{"compound": "hydroxylated monoclinic HfO2(001), with 7.6 bridging OH per nm²", "system": "Cl atom (bonded to Hf; one of 2 alike) of intact adsorbed HfCl4, coverage 0.95 per nm²", "method": "r²SCAN+rVV10", "remark": "partly dissociated, with a bond stretched by over 18%", "length of the Cl–Hf bond [Å]": 2.36, "height along the surface normal, measured from the adsorbate-free slab's topmost heavy atom [Å]": 3.4}
{"compound": "W(110) with one threefold-site O atom per two top-layer W atoms (2×1 periodicity)", "system": "Cl atom (in Cl3Hf; bonded to Hf, and to W of the surface) of the adsorbed product of the step HfCl4 → HfCl3* + Cl*, adsorbed at an areal density of 0.88/nm²", "method": "r²SCAN+rVV10", "remark": "the product may have lower forms", "length of the Cl–Hf bond [Å]": 2.44, "Cl–W(surf) bond length [Å]": 2.59, "height along the surface normal, measured from the adsorbate-free slab's topmost heavy atom [Å]": 1.4}